Simulation summary

Calculations on La3Zn2Ga in P4/mmm with GGA-PBEsol yield a formation energy of -0.37 eV per atom.
With PET-OMAD-S (machine-learned potential), we obtain for Zn3Pb2S2Se3 in R3m, No. 160 a formation energy of -0.52 eV per atom.
With SevenNet-l3i5 (machine-learned potential), we obtain for V4CN in P-3m1, No. 164 a formation energy of -0.68 eV per atom.
With DFT-LDA, we obtain for BiCaS2Br in C2/m, No. 12 (remark: doubtful: it includes the strain energy of another functional's geometry) a formation energy of -1.39 eV per atom.
Calculations on ZnAgPdPt in Pmmm, No. 47 with r²SCAN yield a formation energy of -0.29 eV per atom.
Calculations on RbIF6 in R-3m, No. 166 with r²SCAN yield a formation energy of -2.05 eV per atom.
With AM05, we obtain for TiRu2 in Fd-3m a formation energy of -0.13 eV per atom.
Calculations on GaCuC4P2N2 in Cmm2, No. 35 with PET-OMAD-S (machine-learned potential) yield a formation energy of 0.77 eV per atom.
Calculations on Ta4As3P5 in P1 with SCAN+rVV10 yield a formation energy of -0.62 eV per atom.
With DFT-LDA, we obtain for CsRbAg2Te2 in P-3m1 (remark: doubtful: it includes the strain energy of another functional's geometry) a formation energy of -0.59 eV per atom.
With r²SCAN, we obtain for NiBaSi2 in R3m, No. 160 a formation energy of -0.48 eV per atom.
Calculations on Ni2CuSr2 in Immm, No. 71 with GGA-PBEsol yield a formation energy of 0.00 eV per atom.